Simulation summary

Crystal, Symmetry, Case, Theory, Remark, Electron effective mass [m_e]
SrH2F4, #70, fixed CaH2F4 cell, GLLB-SC, -, 0.61
Mg2MoO5, #63, pressure: 5 GPa, GLLB-SC, -, 1.66
La2Bi4O8BrCl, #139, -, DFT (PBEsol), -, 0.26
Sr2NaAuO4, #123, -, MS-PBEl, -, 0.66
CaSnSeO6, #149, -, DFT (PBEsol), -, 0.46
2H-BaNiO3, P63/mmc, -1% biaxial strain in the (0001) plane, DFT (r2SCAN), -, 1.42
C18H16Cl2N4Pd, P-1, at 1 GPa, HSE06+D3, doubtful, 8.76
C22H18B2, #14, pressure: 8 GPa, vdW-DF2, -, 1.32
Bi2InGaC2O2, #156, -, DFT (PBEsol), doubtful, 0.19
Pb2LaNbO6, C2/m, -, vdW-DF2, -, 0.38
InAl4PAs4, R3m, -, SCAN, -, 0.34
Al5InSb2As4, #156, -, revTPSS, -, 0.09
Ag5HCl4, #139, -, DFT (r2SCAN), -, 0.32
Ca2LaBiO6, #148, -, hybrid DFT (HSE06), doubtful, 0.82
GeSi5, #13, "under biaxial strain of +3% in the (001) plane, other dimensions fixed", GFN1-xTB (tight binding), -, 0.32
C6H5FN2, #2, -, HISS, doubtful, 4.35
C16H6Cl2N4, #14, -, HSE06+D3(BJ), -, 2.65
ScAl2GaN4, #65, -, HLE16, -, 0.66
Mg4SiGe3P2As6, #1, -0.75% strain applied along the [001] axis, DFT (PBEsol), -, 0.14
Ca2AsI, #156, strained +1.12% in shear between [0001] and [1-100], DFT (PBEsol), doubtful, 0.72
Li2SnGeO4, #8, -, SCAN+rVV10, doubtful, 0.65
C6HCl2N3O6, #5, pressure: 1.5 GPa, HSE06+D3, doubtful, 3.79
AgPbSeF, #129, -, DFT (PBEsol), doubtful: two programs disagree under PBEsol, 0.71
CsCl-type SrTe, Pm-3m, at 2 GPa, DFT-LDA, doubtful: the gap is so narrow that the bands may be inverted, 0.35